Calculated properties

Q: What does r2SCAN+D3 give for NiSO4·H2O (space group C2/c)?
A: The m_spin(Ni) is 1.69 Bohr magnetons.

Q: What does vdW-DF2 give for ilmenite nickel titanate (space group #148)?
A: The m_spin(Ni) is 1.52 Bohr magnetons.
Measurements on it find an ordered moment of 2.3 μB (for Ni, neutron diffraction).

Q: What does LAK give for NiO (space group Fm-3m)?
A: The m_spin(Ni) is 1.63 Bohr magnetons.
Experiment gives it an ordered moment of 1.9 μB (for Ni).